crystal, symmetry, system, functional, remark, result, measured
Cd2SiGeP2As2, P1, -, PBE0, -, computed E_g 2.26 eV, -
(010)-oriented La2CoAg surface, P2_1/m, 11.1 Å film, DFT (LDA), doubtful: it includes the strain energy of another functional's geometry, surface formation energy 1.17 J m⁻², -
Au2Pd3Sn2, C2/m, -, DFT-r2SCAN, -, formation energy from the elements -0.31 eV atom⁻¹, -
BaPtGa3, I4mm, "neutral Ga-on-Pt antisite, 25-atom cell, from the pure elements", DFT-HSE06, doubtful: it includes the strain energy of another functional's geometry, formation energy 1.06 eV, -
ordered BaSe0.8Te0.2, Immm, -, MACE-MPA-0 (machine-learned potential), -, cell volume per atom 38.5 Å³/atom, -
trirutile-type nickel tantalate, -, -, DFT-r2SCAN, -, unit-cell edge length a 4.731 Å; lattice parameter c 9.102 Å, "a = 4.7, c = 9.1 Å (trirutile)"
(0001)-oriented CrIr3 surface, P6_3/mmc, 4.3 Å film, PBEsol+DMFT, -, highest long-lived on-site d-electron moment in the paramagnetic (PM) phase 2.446 μ_B; largest unscreened (instantaneous) d-shell local moment 3.075 μ_B, -
(010)-oriented Hf2NbAl surface, Cmcm, 14.8 Å film, DFT-PBEsol, -, work function 3.88 eV, -